| Compound | Space group | Case | Method | Result |
|---|---|---|---|---|
| Fe2As2O7 | C2/m, monoclinic | - | HSE06 | highest spin moment of any atom 3.683 μ_B |
| CsOsF6 (cesium hexafluoroosmate(V)) | R-3m, rhombohedral | applied [1-100]–[11-20] shear of +2.4% | HSE06 | highest spin moment of any atom 1.727 μ_B; E(ε) − E(0) 0.233 meV atom⁻¹; tangential stress 0.158 GPa |